First-principles data

Compound & System & Method & Electron affinity χ [eV] \\
\hline
BaSb₂Te₄ & 2D sheet, on the lattice of PbSb2Te4 & DFT (PBEsol) & 4.37 \\
BN & sheet, -0.75% biaxial strain in its plane & DFT (PBE) & 1.15 \\
cadmium(II) iodide & 2D sheet & HSE06@PBE & 3.47 \\
ordered MgI₁.₂₅Br₀.₇₅ & 2D sheet, +1.5% biaxial strain in its plane & DFT (PBEsol) & 2.83 \\